crystal; space group; system; method; remark; largest spin moment on one atom [μB]
arsenopyrite-type FeAsTe; -; (110) face, 8.2 Å film; PBEsol; -; 1.288
Cr4SnS8; F-43m; -; HSEsol; -; 2.978
ScMnF5; C2/c; -; r²SCAN; -; 4.341
FrMnBr3; P63/mmc; (10-10) face, 13.2 Å film; PBEsol; not the ground state; 4.450
Ag2Cr2SiS6; C2/m; (010) surface, 10.2 Å film; HSE12; not the ground state; 2.989
TiBiSe2; P-6m2; -; HSE06; -; 0.739
Zn2HfO4; Imma; neutral missing Zn atom (VZn) (4-fold site), 28-atom cell; mBJ; -; 0.596
LiCrSe2; -; slab cut parallel to the (11-20) plane, about 7 Å thick ({110} on the underlying cubic axes); HSE06; -; 3.143